{"compound": "SrAgCu(11-20) surface", "space_group": "#187", "system": "film thickness 13.4 Å", "method": "DFT (r2SCAN)", "specific surface energy [J/m2]": 0.8}
{"compound": "RbKSb2S4(100) surface", "space_group": "#5", "system": "film thickness 19.0 Å", "method": "DFT (PBEsol)", "ionization potential [eV]": 4.7}
{"compound": "Bi2Sb2SeTe5", "space_group": "C2/m", "method": "r2SCAN+D3(BJ)", "lattice parameter along the a axis [Å]": 7.435, "unit-cell parameter b [Å]": 4.290, "lattice parameter c [Å]": 20.76}
{"compound": "Co4Ni3(100) surface", "space_group": "#71", "system": "film thickness 3.6 Å", "method": "vdW-DF2", "remark": "doubtful: it includes the strain energy of another functional's geometry", "specific surface energy [J/m2]": 1.8}
{"compound": "La4GePTe2", "space_group": "P2/m", "system": "Se substituting for P, 1 in 4", "method": "DFT (r2SCAN)", "lattice parameter along the a axis [Å]": 7.696, "unit-cell parameter b [Å]": 4.453, "lattice parameter c [Å]": 7.893, "⟨d⟩ from the doped site to its 6 NNs [Å]": 3.129, "per-atom volume change ΔV/V_0 [%]": 0.151}
{"compound": "BeHfSi", "space_group": "#194", "system": "germanium incorporated on the silicon sublattice (GeSi), sublattice concentration 1/24", "method": "PET-OMAD-S (machine-learned potential)", "ΔE_sub [eV]": 0.3}
{"compound": "InGa3PAs3", "space_group": "#160", "system": "neutral antisite phosphorus on the gallium sublattice (PGa) (site 2 of 3), 32-site supercell, all Δμ = 0 relative to the elemental phases", "method": "DFT (r2SCAN)", "defect formation energy [eV]": 2.7}
{"compound": "La3Pd6Zn2Al", "space_group": "#164", "method": "DFT (r2SCAN)", "density of states within about 0.4 eV of the Fermi energy [states/eV per atom]": 0.486}
{"compound": "YScRuAg(110) surface", "space_group": "#99", "system": "film thickness 9.3 Å", "method": "TASK", "workfunction [eV]": 3.3}
{"compound": "AlB2-type ZrB2", "system": "rhodium incorporated on the zirconium sublattice (RhZr), sublattice concentration 1/8", "method": "LDA (VWN)", "density of states within about 0.4 eV of the Fermi energy [states/eV per atom]": 0.233}
{"compound": "Ga2AsSb", "space_group": "P21", "system": "(100) surface, 7.6 Å film", "method": "DFT (PBEsol)", "E_vac − E_CBM [eV]": 4.2}
{"compound": "FePd8CuNi", "space_group": "#8", "method": "DFT (r2SCAN)", "calculated energy band gap [eV]": 0.0}